DFT results

Compound & Case & Functional & Remark & Zn 1s binding energy shift in the initial-state approximation, relative to the Zn mean in the pristine film [eV] & Initial-state Zn 1s core-level binding energy shift relative to the same atom in the defect-free structure [eV] \\
\hline
glassy InGaZnO₄ & Zn atom (bonded to 4 O; 3.65 Å from the defect) at interstitial H (charge -1; as H on metal; nearest metals In at 1.7 Å, Ga at 2.4 Å, In at 2.6 Å, In at 3.1 Å and In at 3.2 Å) & r2SCAN meta-GGA & not checked against measurements; a learned potential made the glass; usually not the lowest form at this charge; without the cell's charged background, about 0.2 eV higher per unit of positive charge; with the core hole its sign may differ & -0.55 & -0.03 \\